Simulation summary

SnPtS4 (P-3m1) by optB88-vdW → theoretical Eg^dir 1.468 eV
Ga4PNSb2 (Pmm2, no. 25) by HSE06 hybrid DFT → E_f -0.06 eV/atom